Within optB88-vdW//r2SCAN+rVV10, the reaction O-H* + Ru(C6H6)(chd) → O-Ru(C6H6)(chd·H)* (Ru(C6H6)(chd) = (benzene)(1,3-cyclohexadiene)ruthenium) at a full inhibitor layer of bis(dimethylamino)dimethylsilane (bound by SiMe2(NMe2)2 + H* → SiC4H12N* + C2H7N; 2.1 per nm²), less one molecule per cell, on amorphous SiO₂ surface with an OH density of 4.1 nm⁻² (1.45 nm² cell) (remark: not checked against measurements; from a constrained structure, not a true saddle; one patch of a glass that a learned potential made; the reference layer relaxed to a lower form; the slab has a lower form) is found to have a saddle-point energy relative to the isolated reactants of 0.88 eV, a ΔE‡ (from the adsorbed state) of 1.98 eV and an ETS(inhibited) − ETS(uninhibited), each at its best site of 1.41 eV.